First-principles data

compound	case	functional	remark	energy of the transition state less that on the clean surface, both relative to the gas [eV]
the reaction Rh(hfac)(CO)2* → Rh(CO)2* + hfac* on Rh(211) precovered with 10.1 H per nm²	1.78 nm² cell, hfac: hexafluoroacetylacetonate	r2SCAN+rVV10//rev-vdW-DF2	the same calculation in rev-vdW-DF2 missed its lab check on clean surfaces' barriers; the barrier may be far too high, as the path may not begin at the reactant's lowest pose; DFT didn't follow the whole path; the slab's lower magnetic state isn't used; it binds differently on the clean surface; the clean surface's value is doubtful	1.42
reaction MoCl5* + Si* → MoCl4* + SiCl* on Mo(321) precovered with 5.4 Si per nm²	A = 1.11 nm²	RPBE//rev-vdW-DF2	the clean surface was searched harder than the layer; the clean surface's value is doubtful; the top lies below the separated reactants or products	1.34
reaction N2H4* → 2 NH2* on Ru(0001) precovered with 3.1 Me-amd per nm²	1.59 nm² cell, Me-amd: N,N'-dimethylacetamidinate	r2SCAN+rVV10//rev-vdW-DF2	the same calculation in rev-vdW-DF2 missed its lab check on clean surfaces' barriers; the clean surface's cell may differ in width	1.17
reaction Si3H8* + Cl* → SiH3SiH2SiH2* + HCl* on Si-terminated tetragonal WSi2(112) precovered with 8.0 Cl per nm²	A = 1.24 nm²	optB88-vdW//rev-vdW-DF2	the same calculation in rev-vdW-DF2 missed its lab check on clean surfaces' barriers; the layer has a lower arrangement that the search missed; the barrier may be too high, as the path starts above the reactants' lowest state; the surface itself rearranges; the layer rearranges into a higher form than its reference, and a lower one may exist; may include a further rebuilding of the surface	1.43